Computed values

## yttrium tin carbide Y₃SnC (space group Pm3̄m), (310) face
r²SCAN results
surface energy γ: 1.34 J m⁻²

## Sr2Ga2O5 (space group Pbca), (001) surface
r²SCAN results
surface energy γ: 1.15 J m⁻²

## Nb2Fe3Co (space group P63/mmc), (0001) surface
r²SCAN results
surface energy γ: 2.69 J m⁻²

## Cd₃Se₂S(310) surface (space group Cmc2₁)
r²SCAN+rVV10 results
surface energy γ: 0.46 J m⁻²

## Sr(IO₃)₂·H₂O(111̄) surface (space group P2₁/c)
r²SCAN results
surface energy γ: 0.27 J m⁻²

## SiTe₂(100) surface (space group I4̄2d)
r²SCAN+rVV10 results
remark: may be polar
surface energy γ: 0.57 J m⁻²

## AgIn₂AsTe₂(101) surface (space group Cc)
r²SCAN+rVV10 results
surface energy γ: 0.49 J m⁻²

## iron germanide Fe₁₃Ge₂ (space group C2/m), (310) face
r²SCAN results
surface energy γ: 2.27 J m⁻²

## Cu₂ZnSiSe₂S₂(010) surface (space group Pmn2₁)
r²SCAN results
surface energy γ: 0.29 J m⁻²

## W-Mo compound W₄Mo₅ (space group I4/mmm), (301) face
r²SCAN results
surface energy γ: 3.25 J m⁻²

## scandium zirconium nitride Sc₃ZrN₃ (space group C2/m), (312̄) face
r²SCAN results
surface energy γ: 1.40 J m⁻²

## scandium sulfide Sc₆S₅ (space group C2/m), (131) face
r²SCAN results
surface energy γ: 0.70 J m⁻²

## Rh2ZrSi (space group Pnma), (101) surface
r²SCAN results
surface energy γ: 2.07 J m⁻²

## barium cadmium tantalum oxide Ba₃CdTa₂O₉ (space group P3̄m1), (011̄2) face
r²SCAN results
remark: may be polar
surface energy γ: 1.33 J m⁻²

## sodium ruthenium oxide NaRu₂O₄ (space group Pnma), (100) face
r²SCAN results
surface energy γ: 1.14 J m⁻²

## NiAs-type IrSb(213̄0) surface
r²SCAN results
surface energy γ: 1.10 J m⁻²

## La₂SeF₄(011̄2) surface (space group R3̄m)
r²SCAN results
surface energy γ: 0.79 J m⁻²

## lithium aluminum niobium oxide LiAl₂NbO₆ (space group R3), (112̄6) face
r²SCAN results
surface energy γ: 1.42 J m⁻²

## hexagonal Pd₂Ge(202̄1) surface
r²SCAN+rVV10 results
surface energy γ: 1.65 J m⁻²

## copper mercury indium sulfide CuHg₂InS₄ (space group Pmn2₁), (100) face
r²SCAN results
surface energy γ: 0.34 J m⁻²

## lithium rhenium nitride Li₅ReN₄ (space group Pmmn), (110) face
r²SCAN+rVV10 results
surface energy γ: 1.11 J m⁻²

## Si₂BP(011̄2) surface (space group R3m)
r²SCAN results
surface energy γ: 1.04 J m⁻²

## Zr6N5 (space group C2/m), (10-1) surface
r²SCAN results
surface energy γ: 1.60 J m⁻²

## FeB (space group Cmcm), (111) surface
r²SCAN results
surface energy γ: 2.17 J m⁻²